Calculated properties

formula  symmetry  system  method  remark  result
c-BN  -  B_N center, charge 0, spin 1, about Cs symmetry, nucleus: B with 3 N at 1.55 to 1.58 Å and 1 B at 1.59 Å, 1.59 Å from the atom with the most spin  r2SCAN on HSE06 geometries  the ground state is unsure; in a test radical the isotropic part was over 25% off the all-electron value  ¹¹B Fermi contact term A_iso -8.50 MHz; axial part b of the boron-11 hyperfine tensor (where A∥ = a + 2b) 2.27 MHz
excess La atom in non-crystalline Nb2O5  -  Fermi level at the middle of the band gap  DD-PBE0 on r2SCAN geometries  not checked against measurements; a learned potential made the glass  lowest-energy charge state 3 e
amorphous oxide with a metal composition of In:Ga:Zn = 2:3:1  -  O atom (neighbours Ga at 2.01 Å (which has 4 O), Zn at 2.07 Å (4 O), In at 2.18 Å (4 O), In at 2.25 Å (6 O); 1.93 Å from the defect) at an O vacancy with one H 4.2 Å away (charge -1; as H on metal; the missing O was bonded to 2 In and 2 Ga; the metals nearest to the vacant site are In at 1.6 Å, Zn at 1.8 Å, Ga at 1.9 Å, Ga at 3.1 Å and Ga at 3.6 Å)  DFT-r2SCAN  not checked against measurements; a learned potential made the glass; it may ionize in a larger cell; metals trap two of the electrons, and in HSE06 such forms are almost never as stable as charge +1; without the cell's charged background, about 0.2 eV higher per unit of positive charge; with the core hole its sign may differ  initial-state O 1s binding energy relative to the average for oxygen in the defect-free film -0.55 eV; initial-state oxygen 1s core-electron binding energy minus that of the same atom without the defect -0.79 eV
TiAl  P4/mmm, #123  free-standing (111) slab, 1.16 nm thick,, 5 atomic layers thick, indices refer to the four-atom unit cell  DFT-r2SCAN  magnetic here, unlike the bulk, perhaps spuriously  geometry-optimised interlayer separation (layers 1 and 2 from the top) 2.305 Å; geometry-optimised interlayer separation (layers 2 and 3 from the top) 2.314 Å; geometry-optimised interlayer separation (layers 3 and 4 from the top) 2.314 Å
ZnO(0001) (wurtzite, hydroxylated, 5.6 bridging OH/nm²)  -  F atom (bonded to Mo, and to Zn of the surface) of intact adsorbed MoF6, adsorption density 0.92 nm⁻²  r2SCAN+rVV10  the slab has an unscreened polarization field; partly dissociated, with a bond stretched by over 18%; a bond of the surface opens  bonded F–Mo distance 2.11 Å; distance from adsorbate F to the bonded surface Zn atom 2.15 Å; vertical distance above the highest heavy atom of the adsorbate-free surface 0.3 Å
a single Al adatom at an A step (with a square microfacet) of Ir(111)  -  -  DFT-PBEsol  -  adatom energy at the step bottom relative to the terrace -1.464 eV
amorphous oxide with a metal composition of In:Ga:Zn = 1:1:4  -  nearest metal to an H on metal at an O vacancy holding one H (charge +1)  HSE06 on r2SCAN geometries  such values missed their lab check; a learned potential made the glass; some sites include a lasting rearrangement of the glass  average magnitude of C_Q(⁶⁷Zn) over 9 such Zn sites 20.4 MHz; minimum absolute nuclear quadrupole coupling constant C_Q of zinc-67 among 9 sites where that atom is zinc 6.1 MHz; unsigned ⁶⁷Zn QCC (C_Q), max. over 9 Zn sites 35.6 MHz; SD (1σ) of abs(C_Q) for ⁶⁷Zn over 9 Zn sites 8.9 MHz; mean abs(C_Q) of ⁷¹Ga for 8 sites with Ga as that atom 16.3 MHz; min abs(C_Q) of ⁷¹Ga for 8 sites with Ga as that atom 5.9 MHz
gas-phase proton-transfer reaction SiCl(CH3)3 + CH3SH → Si(CH3)3(SCH3) + HCl  -  -  PW6B95-D3(BJ)//ωB97X-D3(BJ)  -  H(products) − H(reactants) at 298 K 49.6 kJ mol⁻¹
layered hexagonal (held flat) ZnO with Be on 8.33% of the cation sites  -  clamped to the wurtzite phase's (0001) plane at -1% biaxial strain, one quasi-random Zn44Be4O48 cell  HSE06 on r2SCAN+rVV10 geometries  not checked against measurements  ΔEv (Ev minus that of the wurtzite film, anion-referenced) 0.13 eV; bottom of the conduction band relative to that in the wurtzite film after aligning at the anion sites 0.32 eV
ZB GaAs  -  nearest-neighbor O_As–S_As pair, charge +1, spin 1/2, about Cs symmetry, nucleus: As with 4 Ga at 2.45 to 2.47 Å, 10.12 Å from the atom with the most spin  DD-PBE0 on HSE06 geometries  this charge is never the stable one  net spin within the atom's Voronoi cell 0.005 electrons
monoclinic ZrO2(001) hydroxylated to 7.5 bridged OH groups/nm²  -  N atom (in C8H24N4Ta; bonded to 2 C and Ta; one of 2 alike) of the adsorbed product of the step O-H* + Ta(NMe2)5 → O-Ta(NMe2)4* + HNMe2, adsorption density 0.93 nm⁻²  PBEsol ΔSCF on r2SCAN+rVV10 geometries  its lab check passed, but had no case like this; the product may have lower forms  N 1s BE (vs. E_vac of the adsorbate-free surface, one-point calibration to experiment) 402.92 eV
the gas-phase protolysis NbF4I + HI → NbF3I2 + HF  -  -  ωB97M-V//ωB97X-D3(BJ)  this method missed its lab check on activation energies; the saddle lies below the separated products  H(TS) − H(separated reactants) at 298 K on the singlet (S = 0) surface 42.9 kJ mol⁻¹